{"compound": "trivalent silicon center bonded to two Si and one O near the interface of (001) silicon with a SiO2 interlayer capped by HfO2 (model 2)", "system": "0.5 Å into the Si from interface 4, the lower (001) face of Si against SiO2, total charge 0, reaction: Si• + H2 → Si-H + H", "method": "r2SCAN", "remark": "one path at one site in one model; the released atom ends up bonded, not free; the same calculation in HSE06 missed its lab check", "initial-state energy, EIS, with the lone neutral dangling bond and H2 in the gas phase as the energy zero [eV]": -0.02, "ETS − E(DB⁰) − E(H2, gas) [eV]": 0.85, "energy of the final state with respect to the neutral dangling bond plus free H2 [eV]": -0.26, "reaction energy at infinite separation of reactants and products [eV]": 1.01}
{"compound": "interface between SiO2 and Si(110)", "system": "Si dangling bond (backed by three Si, a centre of the Pb family) near the interface, 0.7 Å into the Si from interface 2, total charge 0, reaction: Si• + H2 → Si-H + H", "method": "r2SCAN+rVV10", "remark": "one path at one site in one model; the released atom ends up bonded, not free; the same calculation in HSE06 missed its lab check", "initial-state energy, EIS, with the lone neutral dangling bond and H2 in the gas phase as the energy zero [eV]": 0.38, "ETS − E(DB⁰) − E(H2, gas) [eV]": 1.38, "energy of the final state with respect to the neutral dangling bond plus free H2 [eV]": 0.74, "reaction energy at infinite separation of reactants and products [eV]": 1.26}
{"compound": "near-interface dangling-bond defect on a Si atom bonded to three C atoms, in SiO2 on the polar (0001)/(000-1) surfaces of 4H-SiC", "system": "0.8 Å into the 4H-SiC from interface 1, the Si face, (0001), of 4H-SiC against SiO2, total charge 0, reaction: Si• + H2 → Si-H + H", "method": "HISS", "remark": "one path at one site in one model; the released atom ends up bonded, not free; the same calculation in HSE06 missed its lab check", "initial-state energy, EIS, with the lone neutral dangling bond and H2 in the gas phase as the energy zero [eV]": 0.08, "ETS − E(DB⁰) − E(H2, gas) [eV]": 1.12, "energy of the final state with respect to the neutral dangling bond plus free H2 [eV]": -1.33, "reaction energy at infinite separation of reactants and products [eV]": 0.81}
{"compound": "an N dangling bond (backed by two Si) near the interface of Si3N4 on the polar faces of GaN", "system": "3.3 Å into the amorphous Si3N4 from interface 2, the N face, (000-1), of GaN against Si3N4, total charge 0, reaction: N• + H2 → N-H + H", "method": "r2SCAN", "remark": "one path at one site in one model; the released atom ends up bonded, not free; not checked against measurements", "initial-state energy, EIS, with the lone neutral dangling bond and H2 in the gas phase as the energy zero [eV]": 0.33, "reaction energy at infinite separation of reactants and products [eV]": 0.41}